DFT results

| formula | system | theory | Bader charge of the Mo atom (defect charge +1) [e] | Bader charge of the Mo atom (defect charge 0) [e] | Bader charge of the Mo atom (defect charge -1) [e] |
|---|---|---|---|---|---|
| diamond (C) | Mo interstitial | r2SCAN | 1.45 | 1.34 | 1.27 |